DFT results

## Mo((CH3)3CN)2Cl2 adsorbed on Mo(110) precovered with 5.7 CH3 per nm², surface cell area 1.75 nm²
rev-vdW-DF2 results
remark: this method missed its lab check on clean surfaces; a ligand has nearly left the adsorbed molecule; an adsorbed state may be short-lived; it may split as it lands
change in adsorbate binding energy from the clean surface (positive = weakened, negative = strengthened): 3.07 eV

## single N atom adsorbed on Ir(111) with 1.9 preadsorbed hexafluoroacetylacetonate ligands per nm², 1.61 nm² cell, hfac: hexafluoroacetylacetonate
RPBE//rev-vdW-DF2 results
remark: the same calculation in rev-vdW-DF2 missed its lab check on clean surfaces; the clean surface's cell may differ in width
change in adsorbate binding energy from the clean surface (positive = weakened, negative = strengthened): 0.15 eV